Computed values

Within r²SCAN+rVV10, tetragonal P42/nmc Hf0.5Zr0.5O2 with Co substituting 6.25% of the cation sites and charge-compensating vacancies on 3.12% of the O sites (fully relaxed Hf15Zr15Co2O62 supercell, one special quasi-random structure) is found to have an average Z*_Born(Co) of 2.31 e, an average Z*_Born(Hf) of 5.23 e, an average Z*_Born(Zr) of 5.34 e and an average Z*_Born(O) of -2.63 e.